r2SCAN+U predicts that LaMn2AmO6 (space group Pmc21) has a magnitude of m_s(Mn) with SOC of 3.36 μ_B, a magnitude of m_s(Am) with SOC of 5.20 μ_B and a total spin mag. moment incl. SO coupling of 2.25 μB per formula unit.

r²SCAN gives Eu2O2Te (space group I4/mmm) a magnitude of m_s(Eu) with SOC of 6.09 μ_B, a magnitude of m_s(Te) with SOC of 0.13 μ_B and a total spin mag. moment incl. SO coupling of 12.32 μB per formula unit.

r²SCAN gives tetragonal Ta6VW (space group I4/mmm) a magnitude of m_s(V) with SOC of 1.51 μ_B.

r2SCAN+U predicts that Li2Cu2TeO6 (space group C2/m) has a magnitude of m_s(Cu) with SOC of 0.68 μ_B.

r²SCAN gives Y3MgRuIr2Zn2 (space group Amm2) a magnitude of m_s(Ru) with SOC of 0.27 μ_B.

r²SCAN gives tetragonal ScHfCu (space group P4/nmm) a magnitude of m_s(Sc) with SOC of 0.39 μ_B and a total spin mag. moment incl. SO coupling of 0.86 μB per formula unit.

r2SCAN+U+rVV10 predicts that monoclinic Tl2Co3Cl8 (space group C2/m) has a magnitude of m_s(Co) with SOC of 2.67 μ_B.

r2SCAN+U gives triclinic Li6Np2O7 (space group P-1) a magnitude of m_s(Np) with SOC of 2.41 μ_B.